DFT results

compound & symmetry & system & method & result \\
\hline
orthorhombic PbGeSi₂O₈ & #71 & - & PBEsol & ΔH_f -1.92 eV/atom \\
AcScTeO6 & P312 & +2% uniaxial strain along [0001] & MACE-MPA-0+D3(BJ) (machine-learned potential) & volume 14.8 Å^3/atom \\